With r2SCAN, we obtain for Hf0.5Zr0.5O2 (polar orthorhombic Pca2₁) doped with Zn on 3.12% of the cation sublattice and charge-balanced by vacancies on 1.56% of O sites (biaxially strained (+2%) (111) film, single Zr16Hf15ZnO63 SQS, coherent polarization reversal through the tetragonal structure) (remark: not checked against measurements; the tetragonal structure is distorted) a polarization switching barrier of 30.6 meV per formula unit, a reaction energy of polarization switching, E_final − E_initial, without dopant rearrangement of 5.6 meV per formula unit and a ½ΔP on switching, c-axis component of 41.2 μC cm⁻².
Calculations on wurtzite GaN with Ca on 25% of the cation sites and Nb on 12.5% of the cation sites (stress-free, one quasi-random Ga30Ca12Nb6N48 cell, uniform polarization reversal through the layered hexagonal structure) with HSE06 on r²SCAN+rVV10 geometries (remark: not checked against measurements) yield a polarization switching barrier of 230.4 meV per formula unit.
With HSE06 on r²SCAN+rVV10 geometries, we obtain for wz-AlN:Mg,W with 6.25% Mg and 2.08% W as percentages of all cation sites (zero stress, one Al44Mg3WN48 SQS supercell, best unconstrained minimum-energy path found for switching 48 f.u.) (remark: not checked against measurements) a polarization switching barrier of 73.4 meV per formula unit.
With r2SCAN, we obtain for Hf0.5Zr0.5O2 (polar orthorhombic Pca2₁) doped with Mg on 6.25% of the cation sublattice and charge-balanced by vacancies on 3.12% of O sites (biaxially strained (0%) (001) film, single Hf15Zr15Mg2O62 SQS, coherent polarization reversal through the tetragonal structure) (remark: not checked against measurements; the tetragonal structure is distorted) a polarization switching barrier of 38.1 meV per formula unit, a reaction energy of polarization switching, E_final − E_initial, without dopant rearrangement of 6.0 meV per formula unit and a ½ΔP on switching, c-axis component of 44.4 μC cm⁻².
Calculations on wz-AlN:Mg,Ti with 16.7% Mg and 16.7% Ti as percentages of all cation sites ((0001) epitaxial film, biaxial strain of +1%, alloy modelled by one Al32Mg8Ti8N48 SQS, spatially uniform P reversal passing through hexagonal BN-like layers) with HSE06 on r²SCAN+rVV10 geometries (remark: not checked against measurements) yield a polarization switching barrier of 186.9 meV per formula unit.
Calculations on wurtzite Al0.75Sc0.25N with Zr on 6.25% of the cation sites and compensating vacancies on 2.08% of the cation sites ((0001) film at 0% biaxial strain, one quasi-random Al32Sc12Zr3N48 cell, lowest unconstrained path found for polarization reversal in 48 formula units) with PBEsol (remark: not checked against measurements) yield a polarization switching barrier of 52.3 meV per formula unit.
Calculations on AlN (wurtzite), Hf content 6.25% of cation sites, compensating cation vacancies 2.08% of cation sites ((0001) film under +3% biaxial strain, one quasirandom Al44Hf3N48 supercell, lowest of the unconstrained polarization-reversal paths found, 48 f.u. reversed) with HSE06 on r²SCAN+rVV10 geometries (remark: not checked against measurements) yield a polarization switching barrier of 64.3 meV per formula unit.
Calculations on ZrO2:(Sc,Mo) in the polar Pca2₁ phase, on 6.25% and 3.12% of cation sites respectively (0 GPa, one Zr29Sc2MoO64 quasirandom supercell, spatially uniform +P to −P switching, tetragonal pathway) with r2SCAN (remark: not checked against measurements) yield a polarization switching barrier of 30.7 meV per formula unit, a reaction energy of polarization switching, E_final − E_initial, without dopant rearrangement of -0.3 meV per formula unit and a ½ΔP on switching, c-axis component of 50.3 μC cm⁻².